Simulation summary

At the r²SCAN+rVV10 level, single W atom on free-standing monolayer 1H-MoS2 with one S of the top layer substituted by O (remark: this method missed its lab check; the atom pulls one of the sheet's from its place; a lower state that displaces an atom of the sheet isn't counted) shows a maximum binding energy over all sites, relative to the free atom (positive = bound) of 4.29 eV, an energy at the most stable site relative to bulk W of 4.07 eV and an energy at the most stable site relative to an adatom on the pristine sheet of -2.36 eV.
According to r²SCAN+rVV10, atomic F adsorbed on the clean GaP(110) surface (coverage of 0.80 nm⁻²) has a q_ads (Bader, net) of -0.75 e, a vacuum level shift ΔE_vac due to adsorption of 0.31 eV and a size of the Hirshfeld-partitioned spin moment on the adsorbed species of 0.00 μ_B.
At the HSE06-D3(BJ)//r²SCAN+rVV10 level, the reaction O-H* + GaMe3 → O-GaMe2* + CH4 (first ligand exchange) on amorphous SiO2 with 4.1 OH per nm² (1.45 nm² cell) (remark: not checked against measurements; one patch of a glass that a learned potential made) shows a reactant E_ad (negative for exothermic adsorption) of -0.75 eV, an energy of the separated products relative to the separated reactants of -1.63 eV, an E(separated products) − E(separated reactants) at the best site found of -1.76 eV, a reaction energy from isolated reactants to adsorbed products (before desorption) of -1.71 eV and a desorption energy of the gas-phase product of 0.08 eV.
At the PBEsol on r²SCAN geometries level, the γ-line for a rigid shift of 1/3[1-100] on the (0001) plane of Ru (P63/mmc) (3% compressive strain normal to the plane, including the work done against the constant normal stress) (remark: not checked against measurements) shows an unstable stacking energy, atoms relaxed only perpendicular to the fault plane of 1276 mJ/m² and a generalized stacking fault energy (GSFE) at the end of the slip path, relaxed only normal to the fault plane of 829 mJ/m².
At the transition-state theory on r²SCAN-D4//PBE0-D3(BJ) level, the gas-phase reaction BiH2Ph → BiH + C6H6 (remark: not checked against measurements; the products need a change of spin) shows a log10[k∞(200 °C)/s⁻¹] of 1.0, a log10[k∞(300 °C)/s⁻¹] of 3.1 and a log10[k∞(400 °C)/s⁻¹] of 4.6.
At the r²SCAN+rVV10 level, the reaction O-H* + SiMe2(C2H4CF3)(NMe2) → O-SiMe2(C2H4CF3)* + HNMe2 (SiMe2(C2H4CF3)(NMe2) = (dimethylamino)dimethyl(3,3,3-trifluoropropyl)silane) on amorphous Al2O3 with 7.2 OH per nm² (1.11 nm² cell) (remark: one patch of a glass that a learned potential made; the slab has a lower form) shows a length of the new Si-O bond in the product of 1.68 Å.
According to HSE06-D3(BJ)//r²SCAN+rVV10, RuO4 adsorbed on a full inhibitor layer of butanoic acid (bound by nPrCOOH + NH2* → C4H7O2* + NH3; 4.3 per nm²), less one molecule per cell, on amorphous Si3N4 film surface with NH2 and NH site densities of 4.3 and 4.3 nm⁻², respectively (1.16 nm² supercell) (remark: not checked against measurements; its electronic state is in doubt; one patch of a glass that a learned potential made; the slab has a lower form) has a molecular adsorption energy (negative if bound) of -0.38 eV.
At the r²SCAN+rVV10 level, a full inhibitor layer of aniline (bound by aniline → C6H6N* + ½ H2) on bare (100) face of TiN (1.78 nm² surface unit cell, packing density 4.5 molecules/nm²) (remark: its electronic state is in doubt) shows a work function Φ of 3.67 eV.
At the r²SCAN on r²SCAN+rVV10 geometries level, an isolated slab with 8 metal-atom layers built from bulk P21/c HfO2 in the (110) orientation (lateral cell dimensions optimized, as-cut areas used, no adsorbates) (remark: not checked against measurements) shows an E_surf (mean of both faces) of 1.62 J m⁻², a relative energy ΔE referenced to monoclinic P21/c bulk of 479.9 meV per cation and a magnitude of the vacuum-level step across the film of 0.01 eV.
According to ωB97M-V//ωB97X-D3(BJ), gaseous MnMe(CO)⁻ (quartet, anion of: carbonyl(methyl)manganese) (remark: spin-contaminated) has a sextet–quartet electronic energy gap, E(sextet) − E(quartet) of 0.50 eV.
At the RPBE//r²SCAN+rVV10 level, the etch step *Ti + *OH + HCl(g) + H2O(g) → *Ti-Cl + H2O(g) + H2O(g) (HCl turning OH into H2O, with H2O as the proton's relay) on hydroxylated anatase TiO2 (001) surface, 4.7 terminal OH nm⁻² (1.28 nm² surface cell) (remark: not checked against measurements; a barrierless path may exist; a higher saddle may lie on the way; the saddle covers only a later part of the step; the saddle covers only part of the step) shows a barrier for the reverse step, starting from the adsorbed products of 0.34 eV.
According to harmonic transition-state theory on optB88-vdW//rev-vdW-DF2, the dissociation of adsorbed CHNH into adsorbed CH and NH on the Si-terminated C54 TiSi2(111) surface (remark: the same calculation in rev-vdW-DF2 missed its lab check on barriers; the surface itself rearranges) has a log10 k_fwd (s⁻¹) at 200 °C of 2.9, a log10 k_fwd (s⁻¹) at 300 °C of 4.7, a log10 k_fwd (s⁻¹) at 400 °C of 6.0 and a 300 °C reverse rate constant per site at unit coverages, log10(k/s⁻¹) of 0.5.